{"formula": "MgC2", "sg": "P42/mnm, #136", "case": "substitutional Ta impurity at the Mg site, 1 in 16", "xc": "HSE06", "calculated widest gap near the Fermi level [eV]": 2.183, "calculated gap between filled and empty levels [eV]": 1.046, "net spin moment of the cell [μB]": 1}
{"formula": "Pd3PtZn2", "sg": "P4/mmm", "xc": "PBEsol", "volume [Å³ per atom]": 14.0}